Calculated properties

Formula & Case & Method & Remark & Activation energy of the defect's diffusivity (charge +1, 100 to 400 °C) [eV] \\
\hline
H at an interstitial site in amorphous In-W-Zn oxide (In:W:Zn = 3:1:2 at. ratio) & sample-averaged & HSE06 + transition-state theory with r2SCAN prefactors & a learned potential made the glass; the activation energy is too high, to judge by measurements on In-Ga-Zn oxides & 1.18 \\